Computed values

With PBEsol, we obtain for tetragonal Mg$_{5}$In$_{4}$Al [P4/mmm, tetragonal] a V/N of 22 A^3/atom.

With r2SCAN, we obtain for BaSnF6 (barium hexafluorostannate) [R-3m] a V/N of 15 A^3/atom.

With PBEsol, we obtain for Sc2SnO2 [I4/mmm] a V/N of 17 A^3/atom.

With PBEsol, we obtain for triclinic Ba$_{4}$SrPbCa$_{2}$Se$_{6}$S$_{2}$ [P1, triclinic] a V/N of 30 A^3/atom.